Calculated properties

KBaPb2Hf2TiTaS12 (Pm) was studied in r2SCAN with the gap of HSE06, with independent particles, where its 248 nm k value of the film equals 1.59 and its Re(ñ) of the film at 248 nm equals 2.71.

The (101) facet of TlAgZn2As2Se4S2 (I222) was studied in r2SCAN, where its surface formation energy equals 0.34 J/m2.

Experimentally, the (100) surface of TiC (Fm-3m) has a work function of 3.8 eV ((100) face). Within r2SCAN, the (100) facet of rock-salt titanium carbide is found to have a vacuum work function of 4.60 eV.

Mg5Ag2Sb4 (Cmm2) was studied in r2SCAN, where its theoretical direct band gap equals 0.89 eV.

Within r2SCAN, Rb3Ca2VMo2O12 (C2/c) is found to have a net magnetization of 0.00 Bohr magnetons per atom.

ErInO3 (Ibca) was studied in r2SCAN, where its dimensionless Fröhlich parameter α (electrons) equals 1.33, its large electron polaron binding energy equals 93.9 meV, its electron large-polaron effective mass equals 0.420 m₀, its average energy of the polar LO modes equals 70 meV, its high-frequency dielectric constant ε∞ used in the polaron model equals 3.99 and its ε_static (polaron model input) equals 11.6.

Within r2SCAN+U with independent particles and HSE06's gap, at long wavelengths, Fe5O6 (P2_1) (gap: HSE06, wavelength: 589, thickness: 30) is found to have a n(0) (IPA) of 2.44 and a zero-frequency birefringence at the independent-particle level of 0.261.

Within r2SCAN, for the best-conducting or the mean polarisation, Ba2Ag17 (R-3m) is found to have a lowest plasmon energy for the most conductive or the average polarisation of 3.52 eV.

CuCl2 (Pbam) was studied in r2SCAN+rVV10, where its strongest IR peak wavenumber equals 281 cm⁻¹, its IIR of the most intense line equals 173 km/mol per formula unit, its total IR intensity per unit volume equals 4.05 km/mol per Å³, its relative contribution of the strongest band to the total infrared intensity equals 66 % and its maximum zone-center phonon frequency without the nonanalytic correction equals 326 cm⁻¹.

Within HISS, Cd2Si3Se7S (Cm) is found to have a theoretical Eg (HISS) of 3.29 eV and a theoretical difference between the lowest direct and fundamental band gaps (E_dir − Eg) in HISS of 0.41 eV.

Within r2SCAN, Sc2TiB5 (Cmcm) (spin-orbit: if heavy) is found to have a minimum over directions of the phonon-limited resistivity ρ at 300 K (r2SCAN, with SOC correction if any) of 9.77 μΩ·cm, a maximum-to-minimum directional resistivity ratio from r2SCAN with any spin-orbit coupling correction of 2.63, a phonon-limited electrical resistivity at 77 K from the Ziman formula of 0.53 μΩ·cm, a phonon-limited TCR at 300 K (r2SCAN, including any SOC correction) of 0.522 % per K, a Drude relaxation time at 300 K (r2SCAN, with any spin-orbit correction) of 18.3 fs and a Drude plasma energy at the r2SCAN level, with any correction for the spin-orbit interaction of 4.35 eV.

GaSbCl6 (P2_1/c) was studied in HSE06+D3, where its theoretical direct band gap equals 4.83 eV, its D_calc equals 2.98 g/cm^3 and its energy relative to the most stable decomposition products equals -6 meV/atom.

Sr2TiMoO6 (Fm-3m) was studied in r2SCAN, where its average volume per atom equals 12.3 Å³ per atom.

Within r2SCAN+U, Magnéli phase Ti6O11 is found to have a rigidity modulus of 90 GPa and a Young's modulus of 234 GPa.

Within HSE06, Sc3InO6 (R3) is found to have a theoretical direct band gap of 5.67 eV.

LaGd4Y3O8Te2F4 (Amm2) was studied in r2SCAN (remark: the magnetic order is undecided), where its highest magnetic moment on any atom equals 6.86 μ_B, its net magnetization equals 0.00 T and its energy advantage of parallel spin alignment over the best alternative arrangement equals -3 meV per magnetic atom.

Ba2WO5 (I4cm) was studied in r2SCAN, where its net magnetization equals 0.00 Bohr magnetons per atom.

Within r2SCAN+rVV10, Cs5SnAs2P (Pnma) is found to have a K0 of 17 GPa.

CaTi2O5 (Pbam) was studied in r2SCANh, where its net magnetization equals 0.00 Bohr magnetons per atom.

The (511) facet of CaTe2 (Pa-3) was studied in r2SCAN+rVV10 (remark: may be polar), where its surface formation energy equals 0.55 J/m2.

ScTi4N6 (Cmcm) was studied in r2SCAN, where its D_calc equals 4.80 g/cm^3, its energy relative to the most stable decomposition products equals 4 meV/atom, its cohesive energy per atom equals 6.51 eV/atom and its D(EF) equals 0.15 per eV per atom.

Ba3Nb6Si4O26 (P-62m) was studied in r2SCAN, where its D_calc equals 4.55 g/cm^3, its energy relative to the most stable decomposition products equals -14 meV/atom and its cohesive energy per atom equals 6.62 eV/atom.

Within r2SCAN+rVV10, NaBaCdBi (F-43m) is found to have a rigidity modulus of 11 GPa and a Young's modulus of 28 GPa.

barium magnesium tantalate (Ba3MgTa2O9) (P-3m1) (temperature: 300) was studied in Boltzmann equation in PET-MAD, on a structure that the potential relaxed and DFT didn't, where its κC/(κP + κC) at 300 K (phonon BTE, ML potential) equals 7.05 %, its 4-phonon scattering normalised by total scattering for heat-transporting modes at 300 K (phonon Boltzmann equation, MLFF) equals 4.7 %, its phonon mean-free-path at a normalised accumulated thermal conductivity of 0.5 at 300 K (Peierls–Boltzmann equation, ML interatomic potential) equals 24.0 nm, its κL along a at 300 K (MLIP, BTE) equals 6.46 W m⁻¹ K⁻¹, its lattice thermal conductivity along the b axis at 300 K from the Boltzmann transport equation with a machine-learning potential equals 6.46 W m⁻¹ K⁻¹ and its κL,c(300 K) from MLIP + phonon BTE equals 6.10 W m⁻¹ K⁻¹.

Zn3TeSe2 (Cc) was studied in r2SCAN+rVV10, where its formation energy equals -0.72 eV/atom.

Within r2SCAN, yttrium tungstate (Y2W3O12) (P-1) is found to have a rigidity modulus of 34 GPa and a Young's modulus of 90 GPa.

Ti2VTc (Fm-3m) was studied in r2SCAN, where its formation energy equals -0.32 eV/atom.

Within r2SCAN+rVV10, PbSnS2 (Pmn2_1) is found to have a theoretical direct band gap of 1.50 eV.

Within r2SCAN, Co4Be3Si (Im-3m) is found to have a K0 of 233 GPa.

Pd3In2S2 (R-3m) was studied in r2SCAN, where its average volume per atom equals 19.0 Å³ per atom.

Rb11Ag3O5 (C2/m) was studied in r2SCAN+rVV10, for the best-conducting or the mean polarisation, where its lowest plasmon energy for the most conductive or the average polarisation equals 1.85 eV.

Within AMSET (on r2SCAN's bands), MgZnGe2As4 (I-4) (wavelength: 670, thickness: 2500, diameter: 30, bias: 5, gap: HSE06, bands: semilocal) is found to have an electron mobility in the photodiode of 4398.7 cm²/(V s) and a photodiode hole mobility μh of 438.7 cm²/(V s).